Computed values

near-interface oxygen vacancy in a-HfO2/a-SiO2, 2.9 Å into the amorphous HfO2 from interface 2, total charge +1, reaction: H in the O vacancy → the vacancy + H on a nearby anion | hybrid DFT (HSE06) (remark: one path at one site in one model; not checked against measurements) | forward barrier 3.25 eV
V_O near the a-SiO2/β-Ga2O3(-201) interface, 5.1 Å into the amorphous SiO2 from interface 1, total charge 0, reaction: Si-Si + a free H atom → Si• + H-Si, or a bridge of H | LC-ωPBE (remark: one path at one site in one model; not checked against measurements) | forward barrier 0.06 eV | reverse barrier 1.35 eV | reaction energy (final less initial state) -1.29 eV
SiO2 on Si0.75Ge0.25(110) coherently strained to Si, Si dangling bond (backed by three Si, a centre of the Pb family) near the interface, 0.7 Å into the Si0.75Ge0.25 from interface 2, total charge 0, reaction: Si-H → H in one of that atom's back bonds | hybrid DFT (HSE06) (remark: one path at one site in one model; this method missed its lab check) | forward barrier 1.99 eV
near-interface Si dangling bond with three Si back-bonds at HfO2/Si(001), 0.6 Å into the Si from interface 1, the upper (001) face of Si against HfO2, total charge 0, reaction: Si-H → bare Si + H on a nearby anion | RPBE (remark: one path at one site in one model; the same calculation in HSE06 missed its lab check) | forward barrier 0.81 eV